DFT results

the reaction SiH2Cl2* → SiH2Cl* + Cl* on Si-terminated CoSi2(111) precovered with 5.4 Co per nm², 1.12 nm² cell
functional: r²SCAN+rVV10//rev-vdW-DF2
remark: not checked against measurements; may include the slab's own magnetism; an adsorbed state may be short-lived; it may split as it lands
ΔrE for separately adsorbed species: -0.48 eV

clean Si0.25Ge0.75(001)-2×1, band of the antisymmetric As-H stretch of AsH2 bonded to Si (one mode per cell) at the reacting site after the step AsH3(g) → AsH2* + H* (at the two atoms of one dimer (bare Si and bare Si)), 2.5 nm² cell
functional: PBEsol
remark: the product may have lower forms
mean bond distance of the stretching bonds: 1.537 Å

SrTiO3 (perovskite, 8 f.u. cell, 2 Na in place of Sr, 2 Nb in place of Ti), one quasi-random cell, stress-free, space group P1, pseudocubic axes a ≤ b ≤ c, single domain at 0 K and fixed strain
functional: PBEsol
remark: the same calculation in r2SCAN+rVV10 missed its lab check; a very soft mode makes the permittivity uncertain along one axis; functionals give different space groups; the cell is polar, so this may be a frozen ferroelectric's response; omits the quantum motion that keeps real SrTiO3 non-polar
smallest principal value of the zero-frequency dielectric tensor: 76.9
intermediate principal static dielectric constant: 119
largest principal static dielectric constant: 332

amorphous oxide of In and Ga in the atomic ratio 1:2, O atom (bonded to 3 Ga; 2.95 Å from the defect) at an O vacancy holding one H (charge +1; as H on metal; the missing O was bonded to 2 In and 2 Ga; nearest metals Ga at 1.9 Å, In at 2.1 Å, In at 2.3 Å, Ga at 2.5 Å and Ga at 3.7 Å)
functional: r2SCAN
remark: such values missed their lab check; a learned potential made the glass; the structure isn't a minimum in HSE06
¹⁷O quadrupole coupling constant (C_Q): 4.36 MHz
quadrupolar asymmetry: 0.49